| Formula | Space group | Case | Functional | Result |
|---|---|---|---|---|
| monoclinic In₃GaAl₂Sb₆ | Cm, No. 8 | Cm order with 50% unlike pairs | hybrid DFT (HSE06) | theoretical band gap 0.74 eV |
| trigonal Ti₃Ru₂Cu | P3̄m1, No. 164 | on the lattice of Ti3Co2Cu | DFT (r2SCAN) | DOS near E_F (about ±0.2 eV) 0.524 states/eV per atom |
| tetragonal RbMgAuTe₂ | I4̄m2, No. 119 | - | hybrid DFT (HSE06) | theoretical smallest valence-to-conduction band gap at the same k-point 1.651 eV |
| CrCo | P-6m2 | - | DFT-LDA | theoretical band gap 0.00 eV |
| monoclinic Ag₂HgSnS₂Se₂ | Cm, No. 8 | - | PET-OMat-S (machine-learned potential) | cell volume per atom 27.2 Å3/atom |
| rhombohedral lanthanum gallate | - | - | HSE06+BSE | n_BSE(589 nm) 2.178 |
| tetragonal Ti₂FeCu₉ | P4/mmm, No. 123 | on the lattice of Ti2FeNi9 | EAM (force field) | bulk modulus B_0 148 GPa |
| rhombohedral LiCo₂IO₆ | R3, No. 146 | +1.5% biaxial strain in the (10-10) plane, other dimensions held | DFT (r2SCAN) | avg. in-plane stress (+ = tension) 4.630 GPa |
| tetragonal HfNi₄S₄ | I4̄2m, No. 121 | +1% biaxial strain in the (110) plane, other dimensions held | hybrid DFT (HSE06) | theoretical band gap 0.00 eV |
| orthorhombic calcium tetraborate (CaB₄O₇) | Cmcm, No. 63 | +3.6% biaxial strain in the (001) plane, other dimensions held | SevenNet-0 (machine-learned potential) | ΔE vs. the undeformed cell 26.18 meV atom⁻¹; avg. in-plane stress (+ = tension) 11.55 GPa |
| monoclinic Lu₃ScGe₄ | Cm, No. 8 | +2% biaxial strain in the (010) plane | DFT (r2SCAN) | longest Ge–X distance (X = first-shell neighbor) 3.212 Å; (010) out-of-plane strain -1.091 % |
| trigonal InAlBAs₃ | P3m1, No. 156 | P3m1 order with 33% unlike pairs | DFT (r2SCAN) | cell volume per atom 21.6 Å3/atom |
| hexagonal iron(III) iodide (FeI₃) | P6₃/mcm, No. 193 | on the lattice of RuI3 | hybrid DFT (HSE06) | largest on-site spin moment 3.776 μB |
| monoclinic MoSn₂S₄Se₂ | C2/m, No. 12 | - | rev-vdW-DF2 | cell volume per atom 22.5 Å3/atom |
| tetragonal Zr₂MoGe₂ | P4/mbm, No. 127 | - | rMS-RPBEl | DOS near E_F (about ±0.2 eV) 0.323 states/eV per atom |
| trigonal Li₂NaTa₃O₉ | P3̄m1, No. 164 | - | DFT (r2SCAN) | hole eff. mass (directional harmonic avg.) 1.713 m_e |
| orthorhombic Ru₆Cd₅P | Immm, No. 71 | at 5 GPa | BEEF-vdW | DOS near E_F (about ±0.4 eV) 1.028 states/eV per atom; spin polarisation of the electronic states near the Fermi level -5.18 %; largest on-site spin moment 0.722 μB |
| tetragonal ScRhInAl₄ | P4/mmm, No. 123 | - | hybrid DFT (HSE06) | lowest Γ-point phonon frequency excluding acoustic modes (imaginary reported as negative) 117.0 cm⁻¹ |
| tetragonal CoPt₂Ni₅ | I4/mmm, No. 139 | -0.75% uniaxial strain along [001] | OFR2 | DOS near E_F (about ±0.2 eV) 1.118 states/eV per atom; spin polarisation of the electronic states near the Fermi level -64.49 %; largest on-site spin moment 1.953 μB |
| pyrochlore Lu₂V₂O₇ | - | at 8 GPa | vdW-DF2 | theoretical band gap 0.00 eV |
| tetragonal LuBiO₄ | I4₁/amd, No. 141 | - | PET-MAD-S 1.6+D3(BJ) (machine-learned potential) | lowest Γ-point phonon frequency excluding acoustic modes (imaginary reported as negative) -62.12 cm⁻¹ |
| trigonal ordered MgS₀.₅Se₀.₂₅Te₀.₂₅ | P3m1, No. 156 | - | MACE-MPA-0 (machine-learned potential) | ΔH_f -1.22 eV atom⁻¹ |
| tetragonal KLiZnS₂ | I4̄m2, No. 119 | on the lattice of RbLiZnS2 | DFT (PBEsol) | second-order elastic constant C33 44.85 GPa; second-order elastic constant C44 5.48 GPa; Hill-averaged Poisson ratio 0.275 |
| NaLiVF6 | P312 | - | OFR2 | cell volume per atom 11.1 Å3/atom |